[r2SCAN+U] cubic HoCu3Fe4O12 (holmium copper iron oxide) in Im-3: phonon free energy at 50 K = 67 meV per atom, phonon free energy at 100 K = 66 meV per atom, phonon free energy at 200 K = 58 meV per atom, phonon free energy at 298 K = 42 meV per atom, phonon free energy at 600 K = -41 meV per atom, phonon free energy at 1000 K = -206 meV per atom
[r2SCAN] Tb3Mn3Ga2Si in P-62m: Tb RMS displacement per axis at 298 K = 0.083 angstrom, Mn RMS displacement per axis at 298 K = 0.088 angstrom, Ga RMS displacement per axis at 298 K = 0.084 angstrom, Si RMS displacement per axis at 298 K = 0.094 angstrom
[r2SCAN] orthorhombic Ca2GaAlO5 (calcium gallium aluminum oxide) in Ima2, absolute temperature 600 K: 50% thermal conductivity accumulation frequency at 100 nm grain size = 86 cm-1, 90% thermal conductivity accumulation frequency at 100 nm grain size = 478 cm-1
[r2SCAN+rVV10] Y3In3ZrTe8 in R-3m: square root of the c-axis mean-square displacement (MSD) of Te at 298 K = 0.110 angstrom, square root of the mean-square displacement (MSD) of Te along an axis normal to c at 298 K = 0.104 angstrom
[r2SCAN+rVV10] CrTeSe4 in C2/m, at 300 K: lattice thermal conductivity κL in the a direction = 3.5 W/mK, κph ∥ b = 13 W/mK, c-axis lattice thermal conductivity = 11 W/mK
[HSE06 + spin-orbit coupling] Ba2MgBi2 in Ibam: intrinsic carrier density at room temperature = 6.1e+14 cm⁻³, intrinsic carrier density at 600 K = 3e+17 cm⁻³, intrinsic carrier density at 900 K = 3.5e+18 cm⁻³
[r2SCAN] K2Cu2ThS4 in C2/m, at 300 K: lattice thermal conductivity κL in the a direction = 1.6 W/mK, κph ∥ b = 2.1 W/mK, c-axis lattice thermal conductivity = 1.0 W/mK
[r2SCAN] Ho2HfS5 in Pnma: mean phonon frequency ⟨ω⟩ for Ho atoms = 103 cm-1, mean phonon frequency ⟨ω⟩ for Hf atoms = 122 cm-1, mean phonon frequency ⟨ω⟩ for S atoms = 254 cm-1
[r2SCAN+rVV10] rhombohedral CaSnSe3 (calcium tin selenide) in R-3, absolute temperature 600 K: lattice thermal conductivity κL = 1.3 W/mK, lattice contribution to thermal conductivity in the isotopically pure limit = 1.3 W/mK, κ_lat (grain size 100 nm) = 1.0 W/mK, phonon thermal diffusivity = 0.84 mm²/s, volumetric heat capacity at constant volume = 1.50 MJ/(m³ K), heat-capacity-weighted anharmonic phonon linewidth as a percentage of frequency = 5.3
[HSE06 + spin-orbit coupling] orthorhombic PbTi2O5 (lead titanium oxide) in Pmmn, hole-type charge carriers: Seebeck coefficient α for a doping density of 1e+18/cm³ at room temperature = 615 μV/K, Seebeck coefficient α for a doping density of 1e+19/cm³ at room temperature = 418 μV/K, Seebeck coefficient α for a doping density of 1e+20/cm³ at room temperature = 227 μV/K, Seebeck coefficient α for a doping density of 1e+21/cm³ at room temperature = 74 μV/K
[r2SCAN] orthorhombic Sc2TiO5 (scandium titanium oxide) in Pnma: mean phonon frequency ⟨ω⟩ for Sc atoms = 251 cm-1, mean phonon frequency ⟨ω⟩ for Ti atoms = 333 cm-1, mean phonon frequency ⟨ω⟩ for O atoms = 430 cm-1
[r2SCAN] Lu2TiO5 in Pnma: highest phonon frequency ω_max = 889 cm-1, zone-center wavenumber νLO of the highest longitudinal mode = 889 cm-1, DOS-weighted average phonon frequency ωav = 353 cm-1, ΘD from the first moment of the phonon DOS = 677 K, maximum phonon gap width Δω_max = 40 cm-1, vibrational zero-point energy = 65.6 meV per atom
[r2SCAN + spin-orbit coupling] orthorhombic SrNbO2N in Ima2 (remark: The undoped crystal's own electrons and holes change the coefficient by 10 μV/K or more up to 10¹⁹ per cm³ at 900 K, and the second set's often at heavier doping and lower temperature too. Those values hang on the gap, and on giving electrons and holes the same relaxation time. r2SCAN usually makes a gap too narrow. HSE06 gives these bands a gap of 1.37 eV): undoped Seebeck coefficient α at 600 K (scattering rate ∝ DOS) = -549 μV/K, undoped Seebeck coefficient α at 900 K (scattering rate ∝ DOS) = -359 μV/K
[HSE06 + spin-orbit coupling] Hg2CdS3 in Cmc21: intrinsic electrical conductivity divided by the relaxation time at 600 K = 0.00024 ×10¹⁸ per Ω m s, intrinsic electrical conductivity divided by the relaxation time at 900 K = 0.012 ×10¹⁸ per Ω m s
[r2SCAN] hexagonal AgAuAl2O4 (silver gold aluminum oxide) in P-6m2: maximum thickness-shear electromechanical coupling coefficient k² = 0.0 %, maximum e31,f = 0.05 C m⁻², largest piezoelectric energy harvesting (PEH) figure of merit = 0.03 GPa
[HSE06] hexagonal KAs4O6I in P6/mmm: electronic dielectric constant = 3.98, real part of the refractive index = 2.00, birefringence δ = 0.372, sub-bandgap reflectance = 0.110, αel = 25.8 Å³ per formula unit